bare W(110), reaction Hf(NMe2)4 → C8H23HfN4* + H* (by C-H scission; Hf(NMe2)4 = tetrakis(dimethylamido)hafnium) at a full inhibitor layer of methanethiol (bound by MeSH → CH3S* + ½ H2; 8.1 per nm²), less one molecule per cell,, 1.48 nm² cell
functional: r2SCAN+rVV10
remark: an unconfirmed saddle; the reference layer relaxed to a lower form
atoms-in-molecules (AIM) charge of the reacting W atom at the transition state: 0.46 e
atoms-in-molecules (AIM) charge of the reacting C atom at the transition state: 0.46 e
atoms-in-molecules (AIM) charge of the reacting H atom at the transition state: -0.26 e

originally bare (0001) face of alpha-Al2O3 after uptake of 0.7 HCl molecules per square nanometer, 1.37 nm² cell
functional: HSE06//r2SCAN+rVV10
E_vac(modified) − E_vac(unmodified), each relative to the potential deep in the slab: 0.68 eV

gaseous CF3CH2OH⁺, doublet, cation of: 2,2,2-trifluoroethanol
functional: ωB97X-D3(BJ)
Hirshfeld Nα − Nβ for the C atom bearing no H: 0.26
per-atom F Hirshfeld spin population: 0.09

cubic ScRh3 [Pm-3m], r2SCAN structure
functional: PBEsol
mean Fermi velocity vF: 5.02 ×10⁵ m/s

reaction SiI3CH2CHCH2* → CH2CHCH2* + SiI3* on Ni-terminated δ-Ni2Si(100) (axes b < a < c)
functional: harmonic transition-state theory on rev-vdW-DF2
remark: this method missed its lab check on barriers; only an estimate, as no saddle converged
decadic logarithm of the forward rate coefficient in s⁻¹ at 200 °C: 9.6
decadic logarithm of the forward rate coefficient in s⁻¹ at 300 °C: 10.3
decadic logarithm of the forward rate coefficient in s⁻¹ at 400 °C: 10.8
log10 of the site-normalized backward rate constant in s⁻¹ at unit coverages, 300 °C: -1.7
log10 of the reaction probability per incident gas molecule at 300 °C: 0.0

gas-phase dissociation AlH(SiMe3) → Al(SiMe3) + H
functional: r2SCAN-D4//ωB97X-D3(BJ)
remark: not checked against measurements
0 K bond dissociation energy: 2.58 eV

bare Ru(0001) surface, reaction RuO4 → RuO3* + O* at a full inhibitor layer of trimethylamine (bound by NMe3 → C3H8N* + ½ H2; 3.2 per nm²), 1.57 nm² cell, gas at 10 Pa
functional: transition-state theory on rev-vdW-DF2//r2SCAN+rVV10
remark: not checked against measurements; from a constrained structure, not a true saddle; with estimated vibrations
lg(r_net / s⁻¹) per site, competing pathways excluded, T = 150 °C: 4.3
lg(r_net / s⁻¹) per site, competing pathways excluded, T = 250 °C: 4.1
lg(r_net / s⁻¹) per site, competing pathways excluded, T = 350 °C: 3.7

In-Ga-Zn oxide (amorphous, 1:3:6 metal atomic ratio), Zn atom (bonded to 5 O; 3.81 Å from the defect) at an O vacancy holding one H (charge -1; as H on metal; the missing O was bonded to 2 Ga and 1 Zn; nearest metals Ga at 1.8 Å, Zn at 2.0 Å, Ga at 2.4 Å, Zn at 2.5 Å and Zn at 3.1 Å)
functional: r2SCAN
remark: such values missed their lab check; a learned potential made the glass; it may ionize in a larger cell; metals trap two of the electrons, and in HSE06 such forms are almost never as stable as charge +1
C_Q(⁶⁷Zn): 20.1 MHz
electric-field-gradient (EFG) asymmetry η: 0.80

Ba-doped SrTiO3 perovskite (3 Ba replacing Sr per 4 f.u.), lowest arrangement found, (111) film clamped to the lattice of SrRuO3, space group Pm
functional: HSE06 on r2SCAN+rVV10 geometries
remark: not checked against measurements; for one orientation of the dopants
computed VBM–CBM gap: 3.60 eV

the gas-phase dissociation AuCl(C2H4)⁻ → Au(C2H4)⁻ (as loosely held pieces) + Cl
functional: ωB97M-V//ωB97X-D3(BJ)
remark: not checked against measurements; unsure, as CCSD(T) disagrees
0 K dissociation energy: 3.68 eV

α-Ga2O3, substitutional Zn impurity at the Ga site, charge -1
functional: PBEsol
on-site force constant of Zn along the softest direction: 7.0 eV/Å²
middle eigenvalue of the on-site force-constant matrix of Zn: 12.7 eV/Å²
Zn self-force constant along the stiffest principal axis: 12.7 eV/Å²

hexagonal Re [P6_3/mmc], 1/3[1-100](0001) slip, under 2% compressive biaxial strain in the plane
functional: r2SCAN
remark: not checked against measurements
unstable stacking fault energy γ_usf with relaxation only normal to the slip plane: 738 mJ/m²
normalised shear displacement at the peak of the γ-line, out-of-plane relaxation only: 0.56
maximum restoring stress, relaxation along the plane normal only: 12.99 GPa
γ-surface energy at the full slip vector, atoms relaxed only perpendicular to the slip plane: 205 mJ/m²

surface decomposition of Si3H8* to SiH3SiH2SiH2* + H* on the Si termination of NiSi2(111)
functional: optB88-vdW//rev-vdW-DF2
remark: not checked against measurements
ΔE_rxn (species adsorbed separately): -0.70 eV

L10 PdZn [P4/mmm], (101) top surface, current along [010], single crystal with fully diffuse surfaces
functional: r2SCAN + a Boltzmann size-effect model
remark: not checked against measurements; its bulk resistivity comes from a calculation that missed its lab check
resistivity at 295 K for a film thickness of 5 nm: 16.0 μΩ·cm
resistivity at 295 K for a film thickness of 10 nm: 11.4 μΩ·cm
resistivity at 295 K for a film thickness of 20 nm: 8.58 μΩ·cm

polar orthorhombic (Pca21) Hf0.25Zr0.75O2 with uncompensated vacancies on 4.69% of the O sites, stress-free, one quasi-random Zr24Hf8O61 cell, single domain, axis 1 the long one and 3 along the polarization as counted from fluorite
functional: LDA
remark: not checked against measurements
C44: 88 GPa
C55: 96 GPa
C66: 134 GPa

aqueous half-reaction [VF3(H2O)3] + e⁻ ⇌ [VF3(H2O)3]⁻
functional: r2SCAN-D4/SMD//B3LYP-D4 with 12 explicit outer waters
remark: the method's mean absolute error on like measurements is 0.30 V
standard reduction potential E° versus the standard hydrogen electrode: -0.87 V

reaction Al(CH3CH(CH2)CH3)3Cl* + ScCp2* → Sc(CH3CH(CH2)CH3)Cp2* + Al(CH3CH(CH2)CH3)2Cl* on Al/Sc-terminated Al3Sc(111)
functional: optB88-vdW//rev-vdW-DF2
remark: this method puts whole depositions too far uphill; a pose with a barely broken bond is lower
ΔE_rxn (species adsorbed separately): -0.05 eV

freestanding (101)-oriented HfO2 thin film 8 cation layers thick, cut from the ferroelectric orthorhombic Pca2_1 phase, polar axis c, at -3% biaxial strain, with 1 × (OH⁻ added on the positive face and H⁺ added on the negative face) per 34 Å² cell
functional: r2SCAN+rVV10
remark: not checked against measurements
effective coordination number (ECN) in cation layer 1, counting from the positively polarised face: 5.2
effective coordination number (ECN) in cation layer 2, counting from the positively polarised face: 6.8
effective coordination number (ECN) in cation layer 3, counting from the positively polarised face: 6.8
effective coordination number (ECN) in cation layer 4, counting from the positively polarised face: 6.7
effective coordination number (ECN) in cation layer 5, counting from the positively polarised face: 6.7
effective coordination number (ECN) in cation layer 6, counting from the positively polarised face: 6.8

HfSiO4 [I41/amd], N on O's site next to a vacancy of O, charge -1, atom: N with 1 Si at 1.67 Å and 2 Hf at 2.03 to 2.11 Å, part of the defect
functional: r2SCAN ΔSCF
remark: such values missed their lab check
ΔEB(N 1s) relative to N_O (q = -1): 0.24 eV
N 1s initial-state CLS vs. N_O (q = -1): 0.30 eV
final-state component of the N 1s CLS (vs. N_O with q = -1): -0.06 eV

AlN, interstitial Mg atom, in the lowest form on its migration path
functional: PBEsol
remark: a rival form or path lies close; not checked against measurements
charge-state +2 relaxation volume, Fermi level pinned to the valence band edge: 10.0 Å3
relaxation volume ΔV_rel of the +2 charge state, Fermi energy at the conduction band edge: 23.2 Å3

gas-phase dissociative ionization e⁻ + InMe2(CH2SiMe3) → InMe2 + CH2SiMe3⁺ (rearranged) + 2 e⁻
functional: r2SCAN-D4//ωB97X-D3(BJ)
remark: not checked against measurements
Eth (thermochemical, 0 K): 9.06 eV

nitrogen incorporated in place of oxygen in an amorphous oxide of In, Ga and Zn in the atomic ratio 3:2:1, at an O site originally bonded to Ga at 1.89 Å, Zn at 1.94 Å, In at 2.18 Å, In at 2.49 Å
functional: HSE06
remark: a learned potential made the glass; not checked against measurements, and a related check on crystals missed; one site in one model
(+/-) thermodynamic transition level above the valence band edge: 1.55 eV

aqueous cleavage of the Si-O bond of SiH(SiH3)2-OH (a cluster model of silicon) by F⁻, 3 further explicit waters, etchant at 1 mol/L, associative path
functional: r2SCAN-D4/SMD//B3LYP-D4
remark: this method missed its lab check
ΔG of the reactant complex vs. separated reactants (25 °C): 15.3 kJ mol⁻¹
Gibbs free energy of the first transition state (Si-F bond formation) relative to the separated reactants at 25 °C: 43.5 kJ mol⁻¹
Gibbs free energy of the intermediate (adduct) relative to the separated reactants at 25 °C: 35.0 kJ mol⁻¹
free energy of the second transition state (Si–O bond breaking and 2 hydrogen transfers) with respect to the isolated reactants at 25 °C: 75.9 kJ mol⁻¹
Gibbs free energy of the product complex relative to the separated reactants at 25 °C: 33.9 kJ mol⁻¹

amorphous SiO2 with 4.1 OH/nm², reaction [C4H10O3P]* + Mo(cht)(CO)3 → [C4H10O3P]Mo(cht)(CO)2* + CO (Mo(cht)(CO)3 = tricarbonyl(cycloheptatriene)molybdenum) at a full inhibitor layer of butylphosphonic acid (bound by BuPO3H2 + OH* → PC4H10O3* + H2O; 3.4 per nm²), 1.45 nm² cell, gas at 10 Pa
functional: transition-state theory on optB88-vdW//r2SCAN+rVV10
remark: not checked against measurements; one patch of a glass that a learned potential made; the separated products may be too high; the slab has a lower form; with estimated vibrations
Arrhenius-form activation energy for release of the gaseous product from the surface at 250 °C: 0.76 eV
log10 k in s⁻¹ for the product desorption step at 250 °C: 7.8

rhombohedral ZnInGaO4 [R3m], substitutional B impurity at the Zn site, ordered model, charge +1, no free-carrier scattering, 1e20 defects/cm³, 300 K, relaxation-time approximation
functional: PBEsol (partly with r2SCAN force constants) + T-matrix and Boltzmann transport
remark: the same calculation in r2SCAN missed its lab check on dopants that give free carriers; the defect's scattering is probably a little low; the real, disordered material conducts heat much less well
phonon frequency at 50% cumulative lattice thermal conductivity: 1.3 THz
phonon MFP Λ at κ_cum/κL = 50%: 280 nm

CsCl-type ZrRu, r2SCAN structure
functional: HSE06
resistivity–mean free path product, constant-λ approximation: 19.5 ×10⁻¹⁶ Ω m²

gas-phase dissociative ionization e⁻ + GaMe2(GeH3) → GaMe2⁺ + GeH3 + 2 e⁻
functional: r2SCAN-D4//ωB97X-D3(BJ)
remark: not checked against measurements
Eth (thermochemical, 0 K): 8.77 eV

F–Mn pair (neutral atoms, isolated), lowest electronic state found, classical scattering by the repulsive part of the potential, F striking Mn at rest, by laboratory energy
functional: scalar-relativistic r2SCAN
remark: not checked against measurements
nuclear stopping cross-section εn at an incident energy of 135 eV: 112 eV Å²
nuclear stopping cross-section εn at an incident energy of 404 eV: 191 eV Å²
nuclear stopping cross-section εn at an incident energy of 1346 eV: 318 eV Å²
nuclear stopping cross-section εn at an incident energy of 4037 eV: 418 eV Å²

As substituting for one Al atom at a depth of 4.0 Å in Al-terminated Al3Ta(110)
functional: BEEF-vdW on rescaled rev-vdW-DF2 geometries
remark: the same calculation in rev-vdW-DF2 missed its lab check on pure metals
reaction energy of As-for-Al substitution by AsH3 gas, with 3/2 H2(g) and solid Al as by-products: 0.33 eV

In-Ga-Zn oxide (amorphous, 10:1:1 metal atomic ratio), In atom (neighbours O at 2.02, 2.09, 2.10 and 2.11 Å; nearest metal Zn at 3.36 Å; 2.11 Å from the defect) at an O vacancy (charge +2; the missing O was bonded to 3 In; nearest metals In at 2.1 Å, In at 2.3 Å, In at 2.5 Å, In at 2.9 Å and In at 3.4 Å)
functional: LAK ΔSCF on r2SCAN geometries
remark: not checked against measurements; a learned potential made the glass; without the cell's charged background, about 0.2 eV higher per unit of positive charge
ΔBE(In 3d) relative to the In mean in the defect-free film: 0.65 eV

zincblende SiGe, missing Ge atom, an ordered alloy, charge -3, spin 1/2, about C2v symmetry, nucleus: Ge with 4 Si at 2.41 to 2.56 Å, 2.56 Å from the atom with the most spin, mean of 2 alike
functional: r2SCAN on HSE06 geometries
remark: a lower, rearranged state exists; the state is in doubt; the isotropic part lacks core polarization
⁷³Ge isotropic HF parameter a: -53.1 MHz
⁷³Ge anisotropic hf coupling A_aniso (A∥ = A_iso + 2A_aniso): -3.34 MHz

ZnF2 (110) surface, reaction Zn(OCH3)* + F* + Si(CH3)3(OCH3)(g) → Zn(OCH3)2* + SiF(CH3)3(g) at a top Zn atom (originally bonded to 5 F), 1.65 nm² cell
functional: ωB97M-V//r2SCAN+rVV10
remark: not checked against measurements
ligand uptake energy (negative = exothermic): -0.39 eV